a-InGaZnO4, O atom (neighbours Ga at 1.88 Å (which has 4 O), Zn at 1.96 Å (4 O), In at 2.11 Å (5 O), In at 2.19 Å (5 O); 3.05 Å from the defect) at an O vacancy holding one H (charge +1; as H on metal; the missing O was bonded to 1 In, 1 Ga and 1 Zn; nearest metals Zn at 1.9 Å, Ga at 2.0 Å, In at 2.2 Å, Ga at 2.6 Å and Ga at 2.9 Å) by DFT-r2SCAN (remark: not checked against measurements; a learned potential made the glass; without the cell's charged background, about 0.2 eV higher per unit of positive charge; with the core hole its sign may differ) => initial-state O 1s core-level binding energy shift relative to the O average in the defect-free film -0.09 eV, O 1s binding energy shift in the initial-state approximation, relative to the same atom without the defect 0.23 eV